DFT results

compound & symmetry & case & observed & functional & result \\
\hline
cubic Er2MgTe4 & Fd-3m, No. 227 & - & - & r2SCAN+rVV10 & ρ_calc 6.07 g cm⁻³; decomposition energy ΔEd (compound minus competing phases) 11 meV atom⁻¹ \\
cubic V2RuGe & F-43m, No. 216 & - & - & r2SCAN meta-GGA & ρ_calc 8.43 g cm⁻³; decomposition energy ΔEd (compound minus competing phases) 80 meV atom⁻¹; cohesion energy 5.26 eV per atom; Fermi-level density of states 0.60 per eV per atom \\
orthorhombic CuScS2 & Pnma, No. 62 & - & - & r2SCAN meta-GGA & ρ_calc 3.94 g cm⁻³; decomposition energy ΔEd (compound minus competing phases) 12 meV atom⁻¹; cohesion energy 4.94 eV per atom \\
tetragonal CrPt8 & I4/mmm, No. 139 & - & - & r2SCAN meta-GGA & ρ_calc 19.77 g cm⁻³; decomposition energy ΔEd (compound minus competing phases) -10 meV atom⁻¹; cohesion energy 5.61 eV per atom; Fermi-level density of states 1.48 per eV per atom \\
BaPd3Zn2 & P6/mmm & - & - & r2SCAN meta-GGA & ρ_calc 8.57 g cm⁻³; decomposition energy ΔEd (compound minus competing phases) -57 meV atom⁻¹; cohesion energy 3.53 eV per atom; Fermi-level density of states 0.28 per eV per atom \\
SrLa2WO7 & P21/c & - & - & r2SCAN+rVV10 & ρ_calc 6.86 g cm⁻³; decomposition energy ΔEd (compound minus competing phases) 125 meV atom⁻¹; cohesion energy 6.73 eV per atom \\
Ag5Se3 & C2/m & - & - & r2SCAN meta-GGA & ρ_calc 7.19 g cm⁻³; decomposition energy ΔEd (compound minus competing phases) 43 meV atom⁻¹; cohesion energy 2.82 eV per atom; Fermi-level density of states 0.02 per eV per atom \\
orthorhombic NaZn2F5 & Cmcm, No. 63 & - & - & r2SCAN+rVV10 & ρ_calc 4.17 g cm⁻³; decomposition energy ΔEd (compound minus competing phases) 45 meV atom⁻¹; cohesion energy 3.80 eV per atom \\
α-cadmium monouranate & - & - & - & r2SCAN meta-GGA & ρ_calc 9.12 g cm⁻³; decomposition energy ΔEd (compound minus competing phases) 17 meV atom⁻¹; cohesion energy 5.62 eV per atom \\
orthorhombic InSbSe3 & Cmc2_1, No. 36 & - & InSbSe3 (α, orthorhombic): density = 6.11 g/cm³ (calculated from lattice parameters) & rev-vdW-DF2 & ρ_calc 5.84 g cm⁻³; decomposition energy ΔEd (compound minus competing phases) 8 meV atom⁻¹ \\
hexagonal Zr2NTe & P6_3/mmc, No. 194 & - & - & r2SCAN meta-GGA & ρ_calc 7.59 g cm⁻³; decomposition energy ΔEd (compound minus competing phases) 180 meV atom⁻¹; cohesion energy 5.93 eV per atom; Fermi-level density of states 0.38 per eV per atom \\
BaTe2O6 & Cmcm & - & - & r2SCAN meta-GGA & ρ_calc 6.12 g cm⁻³; decomposition energy ΔEd (compound minus competing phases) -21 meV atom⁻¹; cohesion energy 4.30 eV per atom \\
Mg2CdO3 & P-3m1 & - & - & r2SCAN meta-GGA & ρ_calc 5.49 g cm⁻³; decomposition energy ΔEd (compound minus competing phases) 53 meV atom⁻¹; cohesion energy 4.52 eV per atom \\
triclinic ZrWO4 & P-1, No. 2 & - & - & r2SCAN+rVV10 & ρ_calc 8.13 g cm⁻³; decomposition energy ΔEd (compound minus competing phases) 114 meV atom⁻¹; cohesion energy 7.16 eV per atom \\
Lu2Mo4O15 & P-1 & - & - & r2SCAN+U & ρ_calc 5.35 g cm⁻³; decomposition energy ΔEd (compound minus competing phases) 11 meV atom⁻¹ \\
monoclinic Tl2PbZrSe4 & C2/c, No. 15 & - & - & r2SCAN meta-GGA & ρ_calc 7.38 g cm⁻³; decomposition energy ΔEd (compound minus competing phases) -9 meV atom⁻¹; cohesion energy 3.83 eV per atom \\
monoclinic Ag16Hg8FeSn7Se8S24 & Cm, No. 8 & - & - & r2SCAN+rVV10 & ρ_calc 5.90 g cm⁻³; decomposition energy ΔEd (compound minus competing phases) 44 meV atom⁻¹; cohesion energy 3.10 eV per atom; Fermi-level density of states 0.16 per eV per atom \\
tetragonal Sc16Zr48B & I4/mmm, No. 139 & no spin & - & r2SCAN meta-GGA & ρ_calc 5.61 g cm⁻³; cohesion energy 5.24 eV per atom; Fermi-level density of states 1.493 per eV per atom \\
rhombohedral SrPb3S4 & R-3m, No. 166 & - & - & optB86b-vdW & ρ_calc 6.52 g cm⁻³; decomposition energy ΔEd (compound minus competing phases) 13 meV atom⁻¹ \\
TiTaSe & P4/nmm & no spin & - & r2SCAN+rVV10 & ρ_calc 9.14 g cm⁻³; cohesion energy 5.85 eV per atom; Fermi-level density of states 0.779 per eV per atom \\
CaRhAgH6 & F-43m & - & - & r2SCAN meta-GGA & ρ_calc 4.95 g cm⁻³; decomposition energy ΔEd (compound minus competing phases) 6 meV atom⁻¹; cohesion energy 3.08 eV per atom \\
tetragonal Ag16Mg7TeO32 & I-4, No. 82 & - & - & DFT (PBEsol) & ρ_calc 6.55 g cm⁻³; decomposition energy ΔEd (compound minus competing phases) 109 meV atom⁻¹; Fermi-level density of states 0.19 per eV per atom \\
cubic VAu7 & Fm-3m, No. 225 & - & - & r2SCAN+rVV10 & ρ_calc 17.39 g cm⁻³; decomposition energy ΔEd (compound minus competing phases) 86 meV atom⁻¹; cohesion energy 3.93 eV per atom; Fermi-level density of states 0.43 per eV per atom \\
Ga6S7 & P21/m & - & - & r2SCAN+rVV10 & ρ_calc 4.37 g cm⁻³; decomposition energy ΔEd (compound minus competing phases) 162 meV atom⁻¹; cohesion energy 3.68 eV per atom \\
tetragonal Cu2SiO4 & I4_1/amd, No. 141 & - & - & r2SCAN meta-GGA & ρ_calc 4.94 g cm⁻³; decomposition energy ΔEd (compound minus competing phases) 76 meV atom⁻¹; cohesion energy 5.06 eV per atom \\
trigonal Sb4As2Se3 & P-3m1, No. 164 & - & - & rev-vdW-DF2 & ρ_calc 6.18 g cm⁻³; decomposition energy ΔEd (compound minus competing phases) 38 meV atom⁻¹; Fermi-level density of states 0.01 per eV per atom \\
orthorhombic YInSe3 & Pnma, No. 62 & - & - & r2SCAN+rVV10 & ρ_calc 5.63 g cm⁻³; decomposition energy ΔEd (compound minus competing phases) 84 meV atom⁻¹; cohesion energy 4.37 eV per atom \\
tetragonal Ba3Mo2O7 & I4/mmm, No. 139 & - & - & r2SCAN meta-GGA & ρ_calc 6.68 g cm⁻³; decomposition energy ΔEd (compound minus competing phases) -5 meV atom⁻¹; cohesion energy 5.79 eV per atom \\
trigonal Na2Al2O(BO3)2 & P-31c, No. 163 & - & density = 2.532 g/cm³ (trigonal, powder, calculated from X-ray cell, X-ray Rietveld refinement) & r2SCAN meta-GGA & ρ_calc 2.54 g cm⁻³; decomposition energy ΔEd (compound minus competing phases) 10 meV atom⁻¹; cohesion energy 5.96 eV per atom \\
Heusler Co2VSi & - & - & - & r2SCAN meta-GGA & ρ_calc 7.34 g cm⁻³; decomposition energy ΔEd (compound minus competing phases) -54 meV atom⁻¹; cohesion energy 5.15 eV per atom; Fermi-level density of states 0.66 per eV per atom \\
monoclinic KCu3ZnAs2 & P2/m, No. 10 & - & - & r2SCAN meta-GGA & ρ_calc 5.75 g cm⁻³; decomposition energy ΔEd (compound minus competing phases) 44 meV atom⁻¹; cohesion energy 3.06 eV per atom; Fermi-level density of states 0.15 per eV per atom \\
CsSnI3 & Pnma & - & - & r2SCAN meta-GGA & ρ_calc 4.61 g cm⁻³; decomposition energy ΔEd (compound minus competing phases) -18 meV atom⁻¹; cohesion energy 2.60 eV per atom \\